DFT results

Calculations on gaseous TeH(SMe) (name: hydrido(methanethiolato)tellurium) with ωB97M-V//ωB97X-D3(BJ) yield a Te 5p share of the orbital emptied by vertical ionization of 92 % and a root-mean-square radius of the orbital emptied by vertical ionization of 1.7 Å.